First-principles data

Q: What does r2SCAN+rVV10 give for Cu7Bi8AgO8S8 (P-4m2)?
A: The shear modulus is 39 GPa and the Young's modulus is 103 GPa.

Task: estimate the r²SCAN result for Mn3Ta2Si (P6_3/mmc).
Answer: shear modulus 133 GPa and Young's modulus 327 GPa

Q: What does r²SCAN give for ZnGeAsP (Cc)?
A: The shear modulus is 49 GPa and the Young's modulus is 122 GPa.

Q: What does r²SCAN give for Y2Ca3C10 (Immm)?
A: The shear modulus is 38 GPa and the Young's modulus is 99 GPa.

Task: estimate the r²SCAN result for K2NiF4-type ZrBa2O4.
Answer: shear modulus 59 GPa and Young's modulus 152 GPa

Task: estimate the r2SCAN+rVV10 result for ZnCdSb4 (F222).
Answer: shear modulus 19 GPa and Young's modulus 49 GPa

Task: estimate the r²SCAN result for Zn2SiAs2Se (I-4m2).
Answer: shear modulus 40 GPa and Young's modulus 102 GPa

Q: What does r2SCAN+U give for MoCu2O4 (P-1)?
A: The shear modulus is 23 GPa and the Young's modulus is 60 GPa.